Calculated properties

Sr2Hf7O16 in R-3, no. 148, temperature: 300, grain: 20, mass of: Sr, mass: 40.1 by Boltzmann equation in the hybrid HSE06, with Sr's mass set to 40.1 => off-diagonal share of the phonon thermal conductivity at 300 K in an HSE06 BTE calculation with the mass of one atomic species changed 11.28 %, proportion of heat-carrying phonon scattering due to 4-phonon interactions at 300 K (Peierls-Boltzmann equation, HSE06 hybrid functional, one element assigned a different mass) 4.8 %, κ_L-weighted median phonon MFP at 300 K (HSE06 BTE, one element's atomic mass modified) 41.1 nm, κ_L along a at 300 K (HSE06 BTE, one element's mass changed) 5.03 W m-1 K-1, b-axis lattice thermal conductivity κ_lat at 300 K with mass substitution on one element (HSE06, phonon BTE) 5.03 W m-1 K-1, κ_lat,c (300 K, BTE, HSE06, mass substitution on one element) 5.73 W m-1 K-1
CoHf6N4 in Cmcm by r²SCAN+rVV10 => intermediate-to-maximum principal plasma frequency ratio 0.95, solar absorptance of a flat surface 42 %, visible light transmittance of a film 10 nm thick 29 %, −Re(ε)/Im(ε) at a wavelength of 633 nm 0.20, spectral reflectance at 633 nm 56 %, 633 nm reflectivity contrast between light polarizations 12 points
boron subphosphide in R-3m, no. 166, temperature: 300, mass of: P, mass: 74.9 by Boltzmann equation in r²SCAN, with P's mass set to 74.9 => average lattice thermal conductivity at 300 K (BTE, r2SCAN) with the atomic mass of one element changed 166.54 W m-1 K-1, r2SCAN Boltzmann-transport lattice thermal conductivity κ_l along the best-conducting direction at 300 K after mass substitution on one element 173.17 W m-1 K-1, lattice thermal conductivity along the least conductive direction at 300 K (BTE, r2SCAN, one element's atomic mass modified) 153.29 W m-1 K-1, κ_L,max/κ_L,min at 300 K (r²SCAN, BTE, mass of one element modified) 1.13, orientationally averaged lattice thermal conductivity κ_l at 300 K with monoisotopic elements and mass substitution on one species (Peierls–Boltzmann equation, r2SCAN) 180.46 W m-1 K-1, average frequency-normalised phonon broadening at 300 K from Boltzmann transport in r2SCAN with a modified mass for one element 0.16 %
InSb3Se6 in P21/m, no. 11 by HSE06, with r²SCAN's spin-orbit correction => theoretical band gap energy E_g of the photodiode material 0.61 eV
Ti3GeO8 in Amm2, no. 38 by r²SCAN => density ρ 4.69 g cm⁻³, energy relative to competing phases 32 meV/atom, cohesive energy (E_coh) 6.31 eV per atom
Cu2GaBS4 in I-4, no. 82 by a fit to the RPA's screening (on r²SCAN's bands) => range-separation parameter μ 1.34 Å⁻¹
A15 V3Sb in Pm-3n, no. 223, (211)-oriented surface by r²SCAN => E_surf 2.16 J/m2
PrFe4B4 in P42/n, no. 86 by r²SCAN => modulus of rigidity 110 GPa, Young's modulus of elasticity 268 GPa